DFT results

We ran HSE06 on interstitial H near the interface of GeO2 on Ge(001) (2.5 Å into the Ge from interface 2, bonded to 1 O at charge +1, bonded to 1 Ge at charge -1) (remark: one site in one model; includes a wider rearrangement of the stack; not converged with the cell's size; its depth differs with its charge; this method missed its lab check) and found that its Fermi energy relative to the Ge VBM at which charge states +1 and -1 are equally stable is 0.33 eV, its CTL (+1/-1) depth below the Ge CBM is 0.34 eV, its +1/-1 trap level above the valence band edge of amorphous GeO2 is 3.51 eV and its E_CBM(a-GeO2) − ε(+1/-1) is 1.68 eV. When a Ge vacancy near the interface of SiO2 on Ge(001) (3.4 Å into the Ge from interface 1, at a site bonded to 4 Ge) is calculated with HISS (remark: one site in one model; one charge is only metastable; not converged with the cell's size; the same calculation in HSE06 missed its lab check), the Fermi energy relative to the Ge VBM at which charge states -2 and -3 are equally stable is 0.97 eV and the Fermi energy relative to the Ge VBM at which charge states -3 and -4 are equally stable is 1.32 eV.